compound  space group  case  functional  result
Au4Ag3In2  -  (001)-oriented film, around 8 Å in thickness, indices relative to the ordered structure's axes, outermost Ag exchanged for Ni  PBEsol  work function 4.41 eV
Sc5Sn3  P63/mcm  neutral H interstitial, 32-atom cell  r²SCAN  density of states within about 0.4 eV of the Fermi level 0.642 states/eV per atom